Calculated properties

HSE predicts that P on the O site in zircon (ZrSiO4) (Δμ_i = 0 for all elements, relative to the elemental phases) (remark: an unsure finite-size correction; not checked against measurements) has a formation energy with Fermi level at valence band top (charge +7) of -9.52 eV.
r2SCAN+rVV10 with HSE06 band edges predicts that a Cr interstitial defect in InP (at the chemical-potential limit giving the lowest formation energy, Δμ(Cr) = -0.47 eV (elemental reference)) (remark: a lower state may be missing; the defect may not keep this charge in a larger cell; an unsure finite-size correction; not checked against measurements) has a formation energy with Fermi level at valence band top (charge +3) of 1.02 eV.
r2SCAN+rVV10 with HSE06 band edges + a hydrogenic model with r2SCAN's band mass gives Li on the Ga site in tetragonal ordered Ga0.5Al0.5Sb [P-4m2] (alloy with ordered site occupancies, growth conditions best suited to forming the defect, μ_Li − μ_Li(elemental) = -1.01 eV, μ_Ga − μ_Ga(elemental) = -0.41 eV) (remark: not checked against measurements) a formation energy with Fermi level at valence band top (charge 0) of 2.16 eV and a formation energy with Fermi level at valence band top (charge -1) of 2.18 eV.
r2SCAN with HSE06 band edges + a polaron self-interaction correction gives K on the Al site in monoclinic Al3YN4 [Cm] (ordered alloy, 2a site coordinated by 4 N at an average distance of 1.95 Å, under the growth conditions most favorable for this defect, Δμ_K = 0 eV and Δμ_Al = -2.23 eV relative to the elemental phases) (remark: the host itself is unstable; the chemical potentials are unsure; not checked against measurements) a formation energy with Fermi level at valence band top (charge -1) of 5.96 eV.